Simulation summary

Compound; System; Theory; Remark; E_t − E_v (+1/0), 4H-SiC [eV]; E_C − E(+1/0) for 4H-SiC [eV]; Defect level (+1/0) above E_V of a-SiO2 [eV]; Depth of the (+1/0) defect level below the conduction band edge of amorphous SiO2 [eV]
H at an interstitial site near the interface between (11-20)-oriented 4H-SiC and its SiO2 overlayer; depth of 4.3 Å in amorphous SiO2 from interface 1, 1 O neighbor(s) in charge state +1, 1 Si neighbor(s) in charge state -1; HSE06; "one site in one model; a metastable level; its rebonding leaves an atom further out short of a bond; the H stays a proton, with its electrons on the stack's own atoms; not converged with the cell's size; this method missed its lab check"; 2.71; 0.43; 5.02; 2.45